DFT results

With r2SCAN+rVV10, we obtain for PbS₂ (No. 205) an elastic constant (C11) of 69.6 GPa, an elastic constant (C12) of 38.2 GPa and an elastic constant (C44) of 5.5 GPa. With DFT (r2SCAN), we obtain for ordered AgGa₀.₇₅Al₀.₂₅ (No. 12) an elastic constant (C44) of 10.9 GPa, an elastic constant (C55) of 33.8 GPa, an elastic constant (C66) of 15.1 GPa, an elastic constant (C15) of 13.2 GPa, an elastic constant (C25) of -4.7 GPa and an elastic constant (C35) of 0.1 GPa. Calculations on C13H21NO3 (P21) with r2SCAN+rVV10 yield an elastic constant (C11) of 21.4 GPa, an elastic constant (C12) of 5.0 GPa, an elastic constant (C13) of 5.6 GPa, an elastic constant (C22) of 22.9 GPa, an elastic constant (C23) of 6.1 GPa and an elastic constant (C33) of 18.2 GPa. Calculations on InAg₂La₅ (No. 140) with DFT (r2SCAN) yield an elastic constant (C11) of 62.6 GPa, an elastic constant (C12) of 36.2 GPa, an elastic constant (C13) of 34.0 GPa, an elastic constant (C33) of 45.9 GPa, an elastic constant (C44) of 18.6 GPa and an elastic constant (C66) of 13.1 GPa. With r2SCAN+rVV10, we obtain for Ca₆S₅ (No. 12) an elastic constant (C46) of 6.4 GPa. Calculations on Si₆₄F (No. 215) with DFT (r2SCAN) yield an elastic constant (C11) of 160 GPa, an elastic constant (C12) of 65.5 GPa and an elastic constant (C44) of 69.4 GPa. Calculations on V₂LaSi₂C (No. 123) with DFT (r2SCAN) yield an elastic constant (C11) of 307 GPa, an elastic constant (C12) of 76.1 GPa, an elastic constant (C13) of 67.5 GPa, an elastic constant (C33) of 259 GPa, an elastic constant (C44) of 107 GPa and an elastic constant (C66) of 110 GPa. With DFT (r2SCAN), we obtain for Ga₂Rh₂La (No. 139) an elastic constant (C11) of 171 GPa, an elastic constant (C12) of 101 GPa, an elastic constant (C13) of 75.2 GPa, an elastic constant (C33) of 149 GPa, an elastic constant (C44) of 45.1 GPa and an elastic constant (C66) of 70.8 GPa.